Relaxed structures from a DFT study of these cases:
- an Al vacancy with added H near the interface of amorphous Al2O3 on amorphous InGaZnO4
- an Al vacancy near the interface of amorphous Al2O3 on amorphous InGaZnO4

They can include metastable forms and reference structures, such as a clean host or a free molecule. Learned potentials proposed many of the starting structures, and made any amorphous part.

A periodic cell (Al51Ga20In20O158Zn20, charge +1, net moment 2 μB), relaxed in r2SCAN:
269
Lattice="11 0 0 0 11 0 0 0 25.6374" pbc="T T T"
O 7.589 9.494 0.246
Ga 8.29 3.74 0.334
O 0.289 9.934 0.26
In 2.579 3.958 0.518
O 5.717 7.183 0.646
Zn 6.925 0.251 0.696
Zn 3.547 0.548 0.681
Ga 5.704 5.304 1.093
O 8.987 5.319 1.075
In 3.595 7.525 1.073
O 1.413 7.732 1.127
In 9.428 9.109 1.084
O 5.887 3.234 1.192
In 10.968 6.152 1.162
O 3.851 5.395 1.334
O 3.107 2.207 1.647
O 9.069 2.651 1.632
O 3.372 9.815 1.592
Zn 10.973 2.897 1.659
O 0.411 0.979 1.77
Zn 1.495 9.65 1.846
O 0.937 4.467 2.18
O 5.845 0.3 2.368
O 9.67 7.528 2.526
O 8.829 10.579 2.548
Ga 5.83 2.124 2.596
O 6.414 5.554 2.882
Zn 8.466 5.8 2.929
Ga 10.405 0.305 3.146
O 4.353 7.709 3.086
Ga 2.872 2.023 3.443
Zn 8.882 2.84 3.544
O 0.437 9.719 3.499
In 4.327 9.892 3.48
O 1.098 6.708 3.682
O 7.164 2.1 3.881
O 4.62 2.699 3.904
Zn 4.997 4.71 3.985
Ga 1.349 4.865 3.972
Ga 10.774 7.961 3.951
O 2.949 0.361 4.167
O 9.368 4.549 4.227
In 7.448 10.938 4.23
Zn 2.913 7.122 4.253
In 6.084 7.345 4.304
O 1.655 3 4.36
O 10.111 1.457 4.55
O 6.074 9.411 4.479
O 3.218 5.191 4.579
O 7.974 6.921 5.014
Zn 1.637 10.172 5.025
O 3.008 8.833 5.113
Ga 5.736 2.414 5.521
O 6.171 4.244 5.572
O 8.815 10.115 5.62
Zn 0.136 2.891 5.651
O 10.704 8.108 5.743
O 0.842 4.885 5.886
In 8.338 5.015 5.939
O 6.654 0.93 6.03
O 5.09 6.8 6.121
In 2.79 4.049 6.379
O 4.141 2.342 6.579
In 8.744 8.252 6.637
In 9.822 0.519 6.724
Zn 0.337 6.532 6.719
O 0.902 10.743 6.734
In 3.934 8.3 6.916
Zn 2.757 0.9 7.055
O 9.725 2.633 7.072
O 1.504 2.527 7.172
Zn 5.672 5.34 7.33
O 4.186 10.391 7.316
O 9.451 6.264 7.362
O 1.809 7.648 7.575
In 6.402 10.832 7.744
O 7.459 4.457 7.767
O 7.025 8.796 7.751
Ga 0.862 9.251 7.856
O 3.997 4.508 8.068
O 8.444 0.421 8.375
O 10.143 8.925 8.432
In 8.055 2.571 8.526
Ga 4.355 2.683 8.55
O 6.042 1.927 8.659
In 0.241 3.084 8.766
Zn 8.547 5.558 8.993
O 4.207 8.302 9.026
O 3.295 1.149 9.068
O 5.914 6.038 9.215
Ga 3.881 10.2 9.225
O 1.959 9.735 9.346
O 10.928 1.111 9.405
O 9.445 3.886 9.628
Zn 2.262 7.592 9.552
In 6.324 8.109 9.575
O 5.672 10.441 9.83
Zn 1.626 0.535 10.009
O 1.651 3.967 10
Ga 9.973 7.961 10.024
Ga 4.607 5.232 10.225
O 8.335 7.076 10.182
O 0.47 6.969 10.337
In 9.357 0.243 10.409
O 4.453 3.365 10.412
Zn 5.988 1.353 10.574
O 7.933 1.778 10.651
O 3.177 6.387 10.741
Ga 2.777 3.052 11.208
O 9.785 9.397 11.228
O 2.13 1.408 11.626
In 1.128 5.394 11.577
In 9.132 3.138 11.664
O 6.031 8.267 11.677
O 3.537 9.319 11.814
Ga 4.306 7.47 11.906
O 5.386 5.787 11.95
Zn 7.433 6.48 11.987
O 10.998 3.631 12.233
O 5.205 1.061 12.28
Zn 5.321 10.105 12.333
O 10.066 1.02 12.484
O 8.089 4.724 12.529
O 2.755 4.275 12.591
Ga 0.883 1.199 12.934
Ga 9.918 8.971 13.019
O 8.458 7.766 13.231
O 0.639 8.27 13.32
Ga 2.401 9.115 13.269
Zn 4.334 4.934 13.431
O 3.39 7.324 13.484
O 0.337 5.643 13.574
Ga 5.825 2.002 13.68
O 7.678 2.129 13.667
O 1.547 10.723 13.833
O 5.835 3.838 14.038
Al 0.067 3.956 14.042
Al 7.717 3.942 14.064
O 6.344 10.028 14.095
O 0.871 2.372 14.303
Ga 7.224 8.429 14.389
O 9.583 10.026 14.487
Al 0.595 6.998 14.565
In 9.269 1.124 14.664
O 9.421 3.522 14.721
O 3.094 9.208 15.096
O 5.857 7.435 15.296
Al 3.643 7.479 15.31
O 5.279 1.393 15.383
O 7.554 5.173 15.448
O 4.104 5.66 15.377
O 1.946 6.727 15.607
Al 1.92 10.439 15.589
Al 6.181 10.87 15.659
O 3.017 3.352 15.801
O 10.387 7.479 15.783
O 0.63 4.249 15.908
Al 2.412 5.015 16.035
Al 5.765 5.678 16.023
Al 1.341 2.485 16.051
O 8.072 8.583 16.121
Al 9.774 9.133 16.053
O 7.827 0.326 16.159
O 2.2 0.974 16.319
Al 4.518 2.694 16.435
O 0.44 9.749 16.386
O 10.502 1.855 16.505
Al 9.68 3.5 16.557
O 8.504 5.083 16.598
O 5.54 9.671 16.79
O 5.6 4.053 16.907
Al 6.592 8.156 17.001
O 7.982 2.747 17.201
O 3.885 7.647 17.254
O 6.502 6.381 17.524
Al 7.852 1.098 17.749
Al 7.177 4.224 17.663
O 2.714 10.143 17.736
O 2.464 5.22 17.803
Al 4.176 9.284 17.824
O 4.216 1.876 17.953
O 1.463 2.618 18.037
Al 0.969 9.58 18.101
Al 2.567 1.017 18.168
Al 2.722 6.862 18.345
O 10.137 3.602 18.359
O 1.331 7.908 18.525
O 6.438 0.503 18.626
Al 10.807 1.822 18.561
O 10.168 9.096 18.588
O 9.28 0.81 18.74
Al 1.213 4.3 18.695
O 6.88 8.508 18.745
O 0.839 0.239 18.801
O 0.151 5.674 19.054
Al 7.226 6.75 19.157
O 7.54 4.68 19.328
O 8.974 6.729 19.26
Al 10.686 7.408 19.27
Al 9.471 4.977 19.39
Al 5.066 1.479 19.491
O 4.576 9.3 19.606
Al 9.457 10.316 19.673
Al 6.386 9.956 19.799
O 3.267 0.855 19.935
O 3.485 6.71 19.936
O 0.402 1.983 20.398
O 1.966 4.196 20.355
O 5.986 6.357 20.372
O 5.968 2.785 20.45
O 7.977 10.238 20.547
Al 0.972 0.248 20.683
Al 4.872 7.742 20.744
Al 6.137 4.599 20.83
O 2.014 9.741 20.811
O 5.536 0.33 20.879
O 0.061 7.478 21.02
Al 3.726 10.402 20.965
O 9.781 4.636 21.059
Al 2.971 5.471 21.081
O 10.441 10.416 21.082
Al 1.312 2.98 21.491
O 6.225 8.76 21.452
O 4.396 4.575 21.669
Al 6.583 1.632 21.825
Al 1.626 8.193 21.764
Al 0.068 5.782 21.872
O 3.629 8.304 21.975
O 1.838 6.32 22.136
Al 7.589 9.62 22.155
O 8.242 2.329 22.271
O 7.177 4.85 22.33
O 1.007 0.527 22.495
O 2.717 2.451 22.507
Al 8.829 4.158 22.466
O 0.536 4.014 22.668
O 3.855 10.911 22.774
Al 4.148 3.367 22.943
Al 10.613 10.275 22.864
O 6.972 0.101 23.018
O 9.068 9.093 22.994
O 5.606 2.384 23.137
O 9.802 5.951 23.139
Al 2.472 0.858 23.307
O 0.775 8.899 23.276
O 5.021 6.473 23.564
Al 4.149 7.948 23.618
Al 6.567 5.783 23.725
Al 9.285 7.483 23.785
Al 5.338 10.844 23.758
Al 8.703 1.707 23.884
O 10.015 0.538 24.189
O 9.331 3.528 24.205
O 7.581 7.184 24.198
Al 0.119 3.947 24.345
O 5.373 9.138 24.261
O 4.072 3.489 24.707
O 2.837 8.072 24.755
O 2.142 0.543 24.967
Al 5.72 2.654 25.037
Al 1.055 8.424 25.017
O 6.692 4.615 25.098
O 5.197 0.822 25.246
O 7.508 1.957 25.191
O 1.016 5.165 25.224
O 10.279 7.694 25.243
Al 6.572 8.241 25.215
O 0.584 2.589 25.368
Al 0.448 0.759 25.531

A periodic cell (Al51Ga20In20O158Zn20, charge -1), relaxed in r2SCAN:
269
Lattice="11 0 0 0 11 0 0 0 25.6374" pbc="T T T"
Ga 8.294 3.75 0.318
O 7.6 9.493 0.253
O 0.307 9.932 0.268
In 2.588 3.947 0.508
O 5.731 7.177 0.64
Zn 6.884 0.241 0.652
Zn 3.623 0.526 0.708
Ga 5.707 5.296 1.096
O 8.99 5.333 1.055
In 3.606 7.525 1.078
O 1.419 7.721 1.129
In 9.438 9.112 1.108
O 5.897 3.238 1.183
In 10.975 6.15 1.175
O 3.853 5.397 1.317
O 3.105 2.21 1.627
O 9.068 2.658 1.599
O 3.376 9.762 1.563
Zn 10.969 2.884 1.659
O 0.431 0.976 1.755
Zn 1.512 9.643 1.856
O 5.634 0.327 2.172
O 0.92 4.454 2.19
O 9.694 7.518 2.538
Ga 5.81 2.095 2.571
O 8.858 10.533 2.61
O 6.417 5.564 2.875
Zn 8.461 5.8 2.91
Ga 10.439 0.308 3.14
O 4.382 7.718 3.088
Ga 2.884 2.008 3.423
In 4.391 9.904 3.432
Zn 8.837 2.838 3.513
O 0.461 9.712 3.508
O 1.129 6.7 3.687
O 7.158 1.974 3.825
O 4.624 2.679 3.889
Zn 5.017 4.705 4.013
Ga 1.335 4.841 3.973
Ga 10.807 7.949 3.964
O 2.956 0.321 4.088
O 9.294 4.549 4.208
Zn 2.955 7.105 4.277
In 6.12 7.38 4.286
O 10.069 1.511 4.445
O 1.67 2.958 4.37
O 6.194 9.462 4.362
In 7.636 10.954 4.415
O 3.208 5.164 4.551
O 7.994 6.957 5.021
Zn 1.686 10.151 5.017
O 3.066 8.822 5.131
Ga 5.718 2.372 5.521
O 6.188 4.181 5.533
Zn 0.081 2.756 5.649
O 0.782 4.81 5.845
O 10.747 8.085 5.756
O 8.95 10.172 5.834
In 8.28 5.024 5.929
O 6.672 0.928 6.085
O 5.113 6.787 6.066
In 2.74 3.95 6.304
O 4.104 2.251 6.532
Zn 0.336 6.461 6.698
In 8.771 8.235 6.676
O 1.004 10.667 6.765
In 3.981 8.265 6.935
Zn 2.757 0.835 7.09
O 9.72 2.501 7.139
In 9.949 0.376 7.195
O 1.458 2.46 7.167
Zn 5.619 5.316 7.335
O 9.458 6.258 7.342
O 4.205 10.357 7.361
O 1.849 7.533 7.569
O 6.998 8.788 7.734
O 7.463 4.454 7.761
Ga 0.926 9.126 7.821
In 6.364 10.834 7.812
O 3.925 4.463 7.944
O 10.188 8.94 8.425
In 8.021 2.584 8.523
Ga 4.304 2.693 8.506
O 8.335 0.378 8.571
O 6.003 1.946 8.617
In 0.253 3.055 8.794
Zn 8.554 5.569 8.981
O 4.208 8.267 9.033
O 3.259 1.145 9.077
O 5.881 6 9.215
O 10.844 1 9.308
O 1.961 9.676 9.338
Ga 3.87 10.156 9.282
O 9.468 3.896 9.611
Zn 2.273 7.528 9.574
In 6.325 8.042 9.554
O 5.627 10.48 9.9
Zn 1.568 0.471 9.961
O 1.676 3.886 10.032
O 8.343 7.1 10.148
Ga 9.989 7.979 10.057
O 4.461 3.379 10.348
Ga 4.658 5.24 10.332
O 0.464 6.934 10.341
In 9.267 0.307 10.556
Zn 5.912 1.483 10.555
O 7.867 1.901 10.695
O 3.169 6.356 10.796
Ga 2.851 2.951 11.236
O 9.77 9.421 11.251
O 1.999 1.37 11.565
In 1.214 5.34 11.595
O 6.01 8.27 11.622
In 9.08 3.292 11.65
O 3.513 9.309 11.787
O 5.378 5.796 12.004
Zn 7.333 6.587 12.037
Ga 4.314 7.46 11.972
O 4.943 1.223 12.152
O 10.976 3.604 12.245
Zn 5.319 10.116 12.193
O 9.991 1.061 12.5
O 2.823 4.164 12.608
O 8.11 4.832 12.604
Ga 0.825 1.214 12.936
Ga 9.883 8.964 13.053
O 8.512 7.699 13.206
Ga 2.373 9.126 13.248
O 0.638 8.273 13.276
Zn 4.368 4.859 13.478
O 3.334 7.363 13.518
O 0.449 5.587 13.586
Ga 5.884 1.461 13.66
O 7.528 2.264 13.659
O 1.518 10.739 13.815
O 6.236 10.6 13.915
Al 0.073 3.922 14.048
Al 7.711 4.02 14.122
O 0.886 2.358 14.326
O 6.014 4.44 14.43
Al 0.519 7.007 14.536
O 9.627 10.101 14.489
In 9.159 1.159 14.633
O 9.416 3.434 14.742
Ga 8.177 7.297 14.96
O 3.028 9.227 15.119
O 6.237 7.27 15.3
Al 3.411 7.483 15.353
O 10.092 7.486 15.393
O 5.289 1.469 15.457
O 8.023 5.396 15.522
O 4.007 5.759 15.451
Al 1.866 10.471 15.566
O 1.791 6.748 15.684
Al 6.186 10.869 15.658
O 3.018 3.391 15.836
Al 5.739 5.574 15.846
O 0.6 4.219 15.943
Al 9.844 9.145 16.008
Al 1.366 2.477 16.078
Al 2.364 5.043 16.062
O 7.811 0.403 16.159
O 2.225 0.968 16.334
O 8.171 8.641 16.345
O 0.464 9.737 16.427
Al 4.535 2.743 16.471
O 10.546 1.847 16.582
Al 9.772 3.496 16.605
O 8.819 5.119 16.737
O 5.527 9.624 16.708
Al 6.595 8.119 16.936
O 5.63 4.075 16.957
O 8.022 2.848 17.238
O 3.861 7.664 17.253
O 6.624 6.274 17.531
Al 7.856 1.178 17.748
Al 7.22 4.382 17.666
O 2.42 5.228 17.832
Al 4.196 9.291 17.814
O 2.743 10.166 17.811
O 4.22 1.909 17.983
O 1.504 2.614 18.07
Al 0.996 9.589 18.134
Al 2.589 1.029 18.186
O 10.23 3.613 18.435
Al 2.719 6.864 18.359
O 6.442 0.508 18.604
Al 10.835 1.817 18.567
O 1.353 7.921 18.581
Al 1.165 4.3 18.716
O 6.769 8.478 18.723
O 10.224 9.113 18.678
O 0.843 0.245 18.84
O 9.27 0.849 18.764
O 0.142 5.716 19.092
Al 7.235 6.777 19.167
Al 10.695 7.443 19.334
O 7.591 4.675 19.382
Al 9.481 5.008 19.426
O 8.972 6.777 19.358
Al 5.083 1.495 19.493
O 4.572 9.321 19.619
Al 9.481 10.353 19.681
Al 6.385 9.962 19.771
O 3.51 6.712 19.936
O 3.285 0.876 19.963
O 0.422 1.986 20.436
O 5.995 2.79 20.449
O 1.96 4.214 20.37
O 6.002 6.359 20.384
O 7.985 10.187 20.51
Al 0.973 0.261 20.716
Al 4.886 7.749 20.735
Al 6.181 4.602 20.813
O 2.011 9.751 20.839
O 5.572 0.34 20.873
Al 3.724 10.41 20.953
O 9.816 4.641 21.09
Al 2.991 5.475 21.077
O 0.076 7.49 21.081
O 10.422 10.469 21.123
Al 1.338 2.99 21.505
O 6.227 8.759 21.468
O 4.416 4.576 21.655
Al 6.604 1.642 21.813
Al 1.647 8.195 21.789
Al 0.099 5.783 21.897
O 3.638 8.295 21.979
Al 7.61 9.61 22.133
O 1.872 6.319 22.152
O 8.267 2.324 22.268
O 7.203 4.851 22.332
O 1.028 0.521 22.535
O 2.742 2.447 22.514
Al 8.847 4.147 22.47
O 0.573 4.019 22.691
O 3.87 10.904 22.755
Al 4.17 3.376 22.93
Al 10.626 10.278 22.888
O 7.001 0.096 23.002
O 9.078 9.089 23
O 5.637 2.412 23.117
O 9.837 5.947 23.175
Al 2.504 0.857 23.325
O 0.787 8.902 23.299
O 5.037 6.464 23.567
Al 4.16 7.936 23.618
Al 6.585 5.782 23.72
Al 5.359 10.825 23.717
Al 9.303 7.483 23.794
Al 8.714 1.695 23.885
O 10.025 0.534 24.206
O 9.345 3.52 24.204
O 7.597 7.182 24.197
O 5.385 9.132 24.26
Al 0.128 3.952 24.356
O 4.091 3.503 24.693
O 2.846 8.054 24.752
O 2.187 0.542 24.987
Al 5.733 2.659 25.015
Al 1.067 8.42 25.032
O 6.707 4.613 25.088
O 5.196 0.835 25.167
O 7.509 1.95 25.175
O 1.025 5.165 25.239
Al 6.587 8.237 25.215
O 10.281 7.703 25.259
O 0.606 2.588 25.364
Al 0.487 0.757 25.532

A periodic cell (Al51Ga20In20O158Zn20, charge -1), relaxed in r2SCAN:
269
Lattice="11 0 0 0 11 0 0 0 25.6374" pbc="T T T"
O 7.593 9.488 0.248
Ga 8.292 3.767 0.315
O 0.29 9.936 0.276
In 2.575 3.962 0.492
O 5.734 7.17 0.625
Zn 6.878 0.23 0.677
Zn 3.6 0.535 0.719
O 8.984 5.353 1.042
Ga 5.698 5.295 1.099
In 10.971 6.154 1.132
In 3.609 7.533 1.064
O 1.419 7.724 1.116
In 9.432 9.108 1.088
O 5.897 3.246 1.192
O 3.844 5.406 1.316
O 3.095 2.225 1.621
O 9.069 2.68 1.593
Zn 10.968 2.914 1.622
O 3.371 9.768 1.566
O 0.415 1.005 1.735
Zn 1.507 9.637 1.852
O 5.637 0.335 2.196
O 0.921 4.48 2.167
O 9.698 7.525 2.521
Ga 5.809 2.106 2.582
O 8.844 10.539 2.597
O 6.415 5.572 2.875
Zn 8.464 5.811 2.901
Ga 10.425 0.323 3.114
O 4.385 7.726 3.079
Ga 2.879 2.028 3.419
In 4.385 9.914 3.44
Zn 8.837 2.854 3.506
O 0.452 9.729 3.495
O 1.133 6.714 3.692
O 7.156 1.994 3.836
O 4.619 2.695 3.893
Zn 5.011 4.719 4.019
Ga 1.328 4.854 3.965
Ga 10.806 7.96 3.95
O 2.95 0.342 4.086
O 9.295 4.565 4.201
O 1.65 2.976 4.345
Zn 2.958 7.117 4.275
In 6.123 7.39 4.272
O 10.053 1.517 4.426
O 6.191 9.473 4.374
In 7.633 10.972 4.422
O 3.203 5.175 4.561
O 7.997 6.969 5.013
Zn 1.677 10.167 5.005
O 3.071 8.845 5.115
Ga 5.718 2.392 5.529
O 6.187 4.2 5.537
Zn 0.078 2.729 5.633
O 10.74 8.104 5.743
O 0.776 4.821 5.843
In 8.283 5.035 5.925
O 8.931 10.191 5.853
O 6.666 0.946 6.097
O 5.125 6.802 6.062
In 2.727 3.976 6.324
O 4.103 2.281 6.537
Zn 0.334 6.478 6.681
In 8.76 8.246 6.665
O 0.999 10.681 6.755
In 4.01 8.296 6.917
Zn 2.748 0.858 7.063
O 1.444 2.458 7.133
In 9.932 0.353 7.247
O 9.708 2.486 7.152
Zn 5.629 5.324 7.334
O 9.46 6.279 7.336
O 4.208 10.387 7.337
O 1.868 7.556 7.529
O 7.48 4.463 7.759
O 7.004 8.811 7.759
Ga 0.932 9.136 7.796
In 6.366 10.862 7.831
O 3.934 4.481 7.961
O 10.186 8.988 8.403
Ga 4.3 2.707 8.513
O 8.319 0.394 8.623
O 6.002 1.986 8.644
In 8.018 2.601 8.571
In 0.207 3.041 8.755
Zn 8.584 5.572 8.978
O 4.234 8.304 9.024
O 3.233 1.17 9.054
O 5.888 6.004 9.214
Ga 3.868 10.194 9.247
O 10.829 0.994 9.33
O 1.971 9.681 9.32
Zn 2.295 7.539 9.516
In 6.349 8.038 9.572
O 9.454 3.896 9.65
O 1.669 3.919 9.896
O 5.587 10.563 9.901
Zn 1.558 0.467 9.956
Ga 9.98 8.024 10.036
O 0.445 6.936 10.202
O 8.351 7.097 10.154
Ga 4.669 5.239 10.337
O 4.435 3.366 10.386
In 9.26 0.294 10.61
Zn 5.905 1.501 10.592
O 7.864 1.911 10.761
O 3.188 6.396 10.764
Ga 2.741 2.994 11.159
O 9.814 9.406 11.285
In 1.138 5.378 11.456
O 2.046 1.347 11.564
O 5.97 8.38 11.613
In 9.118 3.261 11.732
O 3.504 9.362 11.836
Ga 4.312 7.549 11.894
O 5.406 5.844 11.979
Zn 7.363 6.451 12.045
O 0.076 3.567 12.131
O 5.188 1.162 12.329
Zn 5.318 10.196 12.256
O 9.991 1.135 12.499
O 2.675 4.22 12.502
O 8.303 4.875 12.725
Ga 0.834 1.218 12.926
O 8.239 7.886 13.085
O 0.738 8.209 13.061
Ga 9.902 8.8 13.112
Ga 2.33 9.187 13.225
Zn 3.983 5.248 13.396
O 0.501 5.589 13.485
O 3.45 7.257 13.503
Ga 5.799 2.071 13.745
O 1.408 10.718 13.845
O 7.569 2.424 13.887
Al 0.282 3.903 13.923
O 5.271 3.878 14.07
O 6.26 10.107 14.1
O 1.119 2.382 14.269
Al 8.075 4.169 14.353
Al 0.599 7.012 14.42
Ga 7.136 8.5 14.367
O 9.529 10.136 14.376
O 6.336 4.792 14.511
O 9.682 3.333 14.569
In 9.154 1.17 14.655
O 10.134 7.646 14.996
O 2.979 9.206 15.062
Al 3.497 7.496 15.346
O 5.822 7.472 15.316
O 5.224 1.428 15.417
O 3.951 5.718 15.506
O 1.812 6.769 15.632
Al 1.799 10.428 15.595
Al 6.124 10.904 15.685
Al 9.748 9.097 15.828
O 2.986 3.399 15.929
O 0.613 4.248 15.873
Al 5.628 5.694 15.979
Al 1.388 2.47 16.066
O 8.43 4.79 16.085
Al 2.301 5.056 16.097
O 8.019 8.708 16.093
O 7.761 0.411 16.155
O 2.209 0.932 16.337
O 0.336 9.732 16.419
O 10.572 1.884 16.544
Al 4.498 2.723 16.482
Al 9.825 3.581 16.476
O 5.493 9.687 16.808
O 5.623 4.054 16.887
Al 6.59 8.167 16.955
O 8.104 2.749 17.329
O 3.823 7.649 17.279
Al 7.29 4.277 17.441
O 6.62 6.338 17.375
Al 7.86 1.113 17.775
Al 4.145 9.278 17.839
O 2.655 10.086 17.778
O 2.264 5.26 17.864
O 4.22 1.846 17.982
O 1.504 2.59 18.069
Al 0.887 9.55 18.12
Al 2.561 0.983 18.184
O 10.314 3.768 18.31
Al 2.677 6.865 18.384
Al 10.835 1.809 18.499
O 6.452 0.472 18.644
O 1.25 7.849 18.558
O 6.861 8.438 18.722
O 0.824 0.227 18.817
O 9.297 0.828 18.756
Al 1.184 4.236 18.843
O 10.183 9.098 18.757
Al 7.266 6.666 19.056
O 9.055 6.668 19.102
O 7.571 4.708 19.176
Al 9.444 4.923 19.413
Al 10.669 7.436 19.407
Al 5.075 1.449 19.506
O 4.583 9.281 19.609
O 0.249 5.623 19.667
Al 9.469 10.365 19.722
Al 6.394 9.92 19.783
O 3.527 6.681 19.921
O 3.258 0.804 19.962
O 6.029 6.323 20.31
O 0.418 2.016 20.376
O 2.148 4.06 20.373
O 5.984 2.772 20.455
O 7.973 10.211 20.544
Al 0.975 0.272 20.684
Al 4.909 7.708 20.721
Al 6.13 4.581 20.811
O 1.967 9.721 20.827
O 5.546 0.308 20.892
Al 3.701 10.329 20.985
O 9.592 4.521 21.067
Al 2.985 5.452 21.07
O 10.925 7.61 21.149
O 10.412 10.532 21.144
O 6.251 8.716 21.446
Al 1.375 2.925 21.511
O 4.428 4.6 21.688
Al 0.023 5.74 21.676
Al 6.583 1.608 21.829
Al 1.558 8.199 21.79
O 3.658 8.328 21.944
O 1.805 6.343 22.033
Al 7.6 9.598 22.154
O 8.224 2.291 22.305
O 7.13 4.829 22.339
O 1.04 0.587 22.497
Al 8.761 4.114 22.504
O 2.762 2.45 22.565
O 0.542 4.015 22.589
O 3.851 10.879 22.776
Al 10.618 10.307 22.889
O 6.976 0.071 23.021
Al 4.184 3.385 22.951
O 9.078 9.097 23.008
O 5.619 2.38 23.135
O 9.823 5.916 23.084
Al 2.505 0.855 23.336
O 0.799 8.962 23.308
O 5.021 6.492 23.552
Al 4.151 7.967 23.596
Al 6.558 5.789 23.721
Al 9.32 7.456 23.737
Al 5.341 10.831 23.74
Al 8.703 1.688 23.908
O 10.031 0.542 24.208
O 9.333 3.519 24.205
O 7.602 7.176 24.17
Al 0.129 3.978 24.275
O 5.383 9.133 24.262
O 4.109 3.529 24.71
O 2.839 8.062 24.734
O 2.168 0.529 24.991
Al 5.73 2.651 25.033
Al 1.062 8.434 25.026
O 6.704 4.616 25.087
O 5.18 0.834 25.193
O 7.5 1.939 25.195
O 1.026 5.173 25.189
O 10.291 7.689 25.216
Al 6.592 8.229 25.198
O 0.605 2.611 25.315
Al 0.475 0.773 25.527
